Calculated properties

BEEF-vdW on rescaled rev-vdW-DF2 geometries run on substitutional Ta on one Al site 2.8 Å below the Al-terminated RuAl(100) surface (remark: the same calculation in rev-vdW-DF2 missed its lab check on pure metals) finished: substitutional formation energy E_form (Ta supplied by solid tantalum, Al removed to solid aluminum) = -0.20 eV, segregation energy ΔE_seg referenced to a like site 5.8 Å beneath the surface (negative values favour this site) = 0.22 eV
RPBE on rescaled rev-vdW-DF2 geometries run on substitutional Ge at a top-layer Si site of the Si-terminated PtSi(011) surface, axes b < a < c (remark: the same calculation in rev-vdW-DF2 missed its lab check on pure metals) finished: substitutional formation energy E_form (Ge supplied by solid germanium, Si removed to solid silicon) = -0.25 eV, segregation energy ΔE_seg referenced to a like site 5.1 Å beneath the surface (negative values favour this site) = -0.75 eV
r2SCAN meta-GGA run on gold in place of an titanium atom in amorphous TiN, mean over sites (remark: not checked against measurements; a learned potential made the glass) finished: substitutional energy with respect to bulk gold and bulk titanium = 4.19 eV
r2SCAN+rVV10 on rescaled rev-vdW-DF2 geometries run on single Sb_Al defect 2.3 Å beneath the Al-terminated (001) surface of θ-CuAl2 (remark: the same calculation in rev-vdW-DF2 missed its lab check on pure metals) finished: formation energy of substitutional Sb at the Al site relative to SbH3(g) − 3/2 H2(g) and Al(s) = -0.17 eV, segregation energy ΔE_seg referenced to a like site 4.7 Å beneath the surface (negative values favour this site) = 0.08 eV
rev-vdW-DF2 run on Sn substituting for one Ir atom at a depth of 4.4 Å in Al/Ir-terminated IrAl(110) (remark: this method missed its lab check on pure metals) finished: ΔE_sub for host + α-Sn(s) → Sn-substituted host + Ir(s) = 3.97 eV
rev-vdW-DF2 run on single substitutional Mo impurity in the surface plane of Cu(110) (remark: this method missed its lab check on pure metals; magnetic, but relaxed without spin) finished: substitutional formation energy E_form (Mo supplied by solid molybdenum, Cu removed to solid copper) = 2.72 eV, segregation energy ΔE_seg referenced to a like site 3.7 Å beneath the surface (negative values favour this site) = 1.00 eV
BEEF-vdW on rescaled rev-vdW-DF2 geometries run on S in place of one Rh atom in the top plane of the Rh(100) surface, S relaxes off the site (remark: the same calculation in rev-vdW-DF2 missed its lab check on pure metals) finished: substitution energy of S for Rh (S referenced to gas-phase H2S minus H2, Rh to solid Rh) = -1.68 eV, segregation energy ΔE_seg referenced to a like site 3.7 Å beneath the surface (negative values favour this site) = -2.92 eV
RPBE on rescaled rev-vdW-DF2 geometries run on one tantalum atom incorporated on the cobalt sublattice of CoSi2 at 0.7 Å below the silicon-terminated (111) face (remark: the same calculation in rev-vdW-DF2 missed its lab check on pure metals; the thin clean slab is slightly more stable with its upper planes slid) finished: substitution energy of Ta for Co relative to solid Ta and ferromagnetic bulk Co = 1.50 eV, segregation energy ΔE_seg referenced to a like site 3.8 Å beneath the surface (negative values favour this site) = -0.66 eV
r2SCAN meta-GGA run on zinc in place of an tantalum atom in amorphous Ta4N5, mean over sites (remark: not checked against measurements; a learned potential made the glass) finished: substitutional energy with respect to bulk zinc and bulk tantalum = 1.82 eV
BEEF-vdW on rescaled rev-vdW-DF2 geometries run on Ni-terminated δ-Ni2Si(100) with Sn substituted for one Si atom 3.1 Å below the surface, axes b < a < c (remark: the same calculation in rev-vdW-DF2 missed its lab check on pure metals; the clean slab may be magnetic) finished: ΔE_sub for host + α-Sn(s) → Sn-substituted host + Si(s) = 1.76 eV
BEEF-vdW on rescaled rev-vdW-DF2 geometries run on substitutional Hf at a top-layer Si site of the Si-terminated NbSi2(10-12) surface (remark: the same calculation in rev-vdW-DF2 missed its lab check on pure metals) finished: substitutional formation energy E_form (Hf supplied by solid hafnium, Si removed to solid silicon) = 1.19 eV, segregation energy ΔE_seg referenced to a like site 4.1 Å beneath the surface (negative values favour this site) = -0.33 eV
BEEF-vdW on rescaled rev-vdW-DF2 geometries run on Zn in place of one Al atom 5.4 Å below the Al-terminated Al3Ti(110) surface (remark: the same calculation in rev-vdW-DF2 missed its lab check on pure metals) finished: substitutional formation energy E_form (Zn supplied by solid zinc, Al removed to solid aluminum) = 0.55 eV
r2SCAN+rVV10 on rescaled rev-vdW-DF2 geometries run on C in place of one Al atom 4.2 Å below the Al/Ni-terminated NiAl(110) surface, C relaxes off the site (remark: the same calculation in rev-vdW-DF2 missed its lab check on pure metals; metastable, as a structure with a displaced host atom lies lower) finished: E_sub (C from CH4(g) − 2 H2(g), Al to Al(s)) = 5.77 eV
BEEF-vdW on rescaled rev-vdW-DF2 geometries run on Pd substituting for one Mo atom at a depth of 3.1 Å in Si-terminated tetragonal MoSi2(112) (remark: the same calculation in rev-vdW-DF2 missed its lab check on pure metals) finished: substitutional formation energy E_form (Pd supplied by solid palladium, Mo removed to solid molybdenum) = 1.33 eV, segregation energy ΔE_seg referenced to a like site 5.0 Å beneath the surface (negative values favour this site) = -0.49 eV
PBEsol on r2SCAN geometries run on platinum in place of an tantalum atom in amorphous Ta36Si14N50, mean over sites (remark: not checked against measurements; a learned potential made the glass; the glass settled further at some sites; only 1 site gave a value) finished: substitutional energy with respect to bulk platinum and bulk tantalum = 1.57 eV
rev-vdW-DF2 run on B in place of one Si atom 1.9 Å below the Si-terminated TaSi2(10-12) surface, B relaxes off the site (remark: this method missed its lab check on pure metals) finished: formation energy of substitutional B at the Si site relative to BH3(g) − 3/2 H2(g) and Si(s) = 0.28 eV, segregation energy ΔE_seg referenced to a like site 4.2 Å beneath the surface (negative values favour this site) = -0.12 eV